DFT results

Calculations on one C atom on free-standing monolayer 1H-WSe2 with one Se vacancy in the upper face with transition-state theory on HSE06-D3(BJ) on r²SCAN+rVV10 geometries (remark: not checked against measurements; bonds of the sheet break open; only between two bound sites, not for getting free; rough, by a factor of ten or more; no tunnelling) yield a log10 of the rate of crossing the barrier through the sheet in s⁻¹ (from where it lands from above, 25 °C) of -74.6 and a log10 of the rate of crossing the barrier through the sheet in s⁻¹ (from where it lands from above, 400 °C) of -25.7.
Calculations on one S atom on free-standing graphene with a six-atom hole (one ring) whose 6 rim atoms each carry one F with transition-state theory on RPBE-D3(0) on r²SCAN+rVV10 geometries (remark: not checked against measurements; the atom probably desorbs more easily than it passes; rough, by a factor of ten or more; no tunnelling) yield a log10 of the rate of crossing the barrier through the sheet in s⁻¹ (from where it lands, 25 °C) of -17.0 and a log10 of the rate of crossing the barrier through the sheet in s⁻¹ (from where it lands, 400 °C) of -0.5.
With transition-state theory on rev-vdW-DF2 on r²SCAN+rVV10 geometries, we obtain for one Si guest atom on free-standing monolayer 1H-WSe2 with a top-and-bottom pair of V_Se (closest possible) (remark: not checked against measurements; bonds of the sheet break open; only between two bound sites, not for getting free; leaving the opening costs more; rough, by a factor of ten or more; no tunnelling) a log10 of the rate of crossing the barrier through the sheet in s⁻¹ (from where it lands, 25 °C) of -16.7 and a log10 of the rate of crossing the barrier through the sheet in s⁻¹ (from where it lands, 400 °C) of -0.2.
Calculations on one Se atom on freestanding O-doped porous graphene (one C₆ ring removed, O substituting for the 6 rim atoms) with transition-state theory on HSE06-D3(BJ) on r²SCAN+rVV10 geometries (remark: not checked against measurements; the atom probably desorbs more easily than it passes; assumes that the spin changes freely; rough, by a factor of ten or more; no tunnelling) yield a log10 of the rate of crossing the barrier through the sheet in s⁻¹ (from where it lands, 25 °C) of -9.7 and a log10 of the rate of crossing the barrier through the sheet in s⁻¹ (from where it lands, 400 °C) of 2.9.
Calculations on one S atom on freestanding h-BN monolayer with a 4-atom nanopore (one B and its 3 nearest neighbours missing) with transition-state theory on r²SCAN+rVV10 (remark: not checked against measurements; bonds of the sheet break open; only between two bound sites, not for getting free; leaving the opening costs more; rough, by a factor of ten or more; no tunnelling) yield a log10 of the rate of crossing the barrier through the sheet in s⁻¹ (from where it lands, 25 °C) of 4.8, a log10 of the prefactor for crossing the barrier through the sheet in s⁻¹ (from where it lands, 25 °C) of 12.5, a log10 of the rate of crossing the barrier through the sheet in s⁻¹ (from where it lands, 400 °C) of 9.1 and a log10 of the prefactor for crossing the barrier through the sheet in s⁻¹ (from where it lands, 400 °C) of 12.6.
With transition-state theory on rev-vdW-DF2 on r²SCAN+rVV10 geometries, we obtain for one B guest atom on free-standing monolayer 1H-WSe2 with a top-and-bottom pair of V_Se (closest possible) (remark: not checked against measurements; bonds of the sheet break open; only between two bound sites, not for getting free; leaving the opening costs more; rough, by a factor of ten or more; no tunnelling) a log10 of the rate of crossing the barrier through the sheet in s⁻¹ (from where it lands, 25 °C) of 4.3 and a log10 of the rate of crossing the barrier through the sheet in s⁻¹ (from where it lands, 400 °C) of 9.1.
Calculations on one HF molecule on free-standing graphene with a four-atom hole (one C and its three neighbours) with transition-state theory on RPBE-D3(0) on r²SCAN+rVV10 geometries (remark: not checked against measurements; assumes that the spin changes freely; rough, by a factor of ten or more; no tunnelling) yield a log10 of the rate of crossing the barrier through the sheet in s⁻¹ (per opening, from the gas at 1 bar, 25 °C) of -39.4 and a log10 of the rate of crossing the barrier through the sheet in s⁻¹ (per opening, from the gas at 1 bar, 400 °C) of -14.7.
Calculations on a lone H2S molecule on free-standing monolayer h-BN with a 10-atom double-hexagon pore, one H bonded to each of its 8 edge atoms (relaxed defect asymmetric between its two sides, one designated the upper) with transition-state theory on r²SCAN+rVV10 (remark: not checked against measurements; rough, by a factor of ten or more; no tunnelling) yield a log10 of the rate of crossing the barrier through the sheet in s⁻¹ (per opening, from the gas at 1 bar, 25 °C) of -0.4, a log10 of the prefactor for crossing the barrier through the sheet in s⁻¹ (per opening, from the gas at 1 bar, 25 °C) of 4.4, a log10 of the rate of crossing the barrier through the sheet in s⁻¹ (per opening, from the gas at 1 bar, 400 °C) of 3.0 and a log10 of the prefactor for crossing the barrier through the sheet in s⁻¹ (per opening, from the gas at 1 bar, 400 °C) of 5.1.
Calculations on one P atom + pristine 1L-WS2 (1H phase, no substrate) with transition-state theory on HSE06-D3(BJ) on r²SCAN+rVV10 geometries (remark: not checked against measurements; the atom probably desorbs more easily than it passes; rough, by a factor of ten or more; no tunnelling) yield a log10 of the rate of crossing the barrier through the sheet in s⁻¹ (from where it lands, 25 °C) of -46.7 and a log10 of the rate of crossing the barrier through the sheet in s⁻¹ (from where it lands, 400 °C) of -14.3.